First-principles data

r²SCAN+rVV10 predicts that the reaction [C2H2O2]H* + RuO4 → [C2H2O2]ORuO2(OH)* at a full inhibitor layer of acetic acid (bound by AcOH + OH* → C2H3O2* + H2O; 0.7 per nm²) on methyl-terminated amorphous SiO<sub>2</sub> with residual OH (2.8 Si-CH<sub>3</sub> and 1.4 OH per nm²), a model of SiOCH (1.45 nm² cell) (remark: not checked against measurements; one patch of a glass that a learned potential made; the slab may have a lower form) has a transition-state energy (relative to the separated reactants) of 0.80 eV, an activation barrier (from the adsorbed state) of 1.40 eV and a reaction energy (from the separated reactants to the adsorbed products) of -0.85 eV.
r²SCAN+rVV10 predicts that the reaction N-H* + Ru(tmm)(CO)3 → N-Ru(CO)3(tmm·H)* (Ru(tmm)(CO)3 = tricarbonyl(trimethylenemethane)ruthenium) at a full inhibitor layer of trichloro(propyl)silane (bound by Si(nPr)Cl3 + H* → SiC3H7Cl2* + HCl; 2.6 per nm²), less one molecule per cell, on a-Si<sub>3</sub>N<sub>4</sub> with an areal density of 4.3 per nm² for NH<sub>2</sub> and 4.3 per nm² for NH (1.16 nm² cell) (remark: not checked against measurements; from a constrained structure, not a true saddle; its edge-sharing tetrahedra may be unusually reactive; one patch of a glass that a learned potential made; the slab has a lower form; the true top may be higher) has a transition-state energy (relative to the separated reactants) of 1.06 eV, an activation barrier (from the adsorbed state) of 1.58 eV and a shift of the transition-state energy by the inhibitor (inhibited less uninhibited surface, each at its best site) of 0.68 eV.